Compound  System  Theory  Remark  Result
a-InGaZnO4 cooled at a rate of 270 × 10¹² K/s  96 O atoms, defect-free, quenched sample 6  LAK on r2SCAN geometries  such values missed their lab check; a learned potential made the glass  ¹⁷O C_Q magnitude averaged over all sites 3.56 MHz; mean absolute value of C_Q (e²qQ/h) for ¹⁷O at the 48 sites bound to 3 metal centres 4.44 MHz; mean absolute value of C_Q (e²qQ/h) for ¹⁷O at the 47 sites bound to 4 metal centres 2.65 MHz
amorphous Ga2O3  108 O atoms, defect-free, quenched sample 3  LAK on r2SCAN geometries  such values missed their lab check; a learned potential made the glass  ¹⁷O C_Q magnitude averaged over all sites 4.75 MHz; mean absolute value of C_Q (e²qQ/h) for ¹⁷O at the 96 sites bound to 3 metal centres 4.93 MHz; mean absolute value of C_Q (e²qQ/h) for ¹⁷O at the 11 sites bound to 4 metal centres 3.11 MHz
a-In-Zn-O (cation ratio In:Zn = 1:2)  84 O atoms, defect-free, quenched sample 2  LAK on r2SCAN geometries  such values missed their lab check; a learned potential made the glass  ¹⁷O C_Q magnitude averaged over all sites 2.57 MHz; mean absolute value of C_Q (e²qQ/h) for ¹⁷O at the 12 sites bound to 3 metal centres 3.75 MHz; mean absolute value of C_Q (e²qQ/h) for ¹⁷O at the 69 sites bound to 4 metal centres 2.40 MHz; mean absolute value of C_Q (e²qQ/h) for ¹⁷O at the 3 sites bound to 5 metal centres 1.70 MHz
a-In-Zn-O (cation ratio In:Zn = 1:5)  78 O atoms, defect-free, quenched sample 1  LAK on r2SCAN geometries  such values missed their lab check; a learned potential made the glass  ¹⁷O C_Q magnitude averaged over all sites 2.28 MHz; mean absolute value of C_Q (e²qQ/h) for ¹⁷O at the 6 sites bound to 3 metal centres 3.47 MHz; mean absolute value of C_Q (e²qQ/h) for ¹⁷O at the 67 sites bound to 4 metal centres 2.20 MHz; mean absolute value of C_Q (e²qQ/h) for ¹⁷O at the 5 sites bound to 5 metal centres 1.90 MHz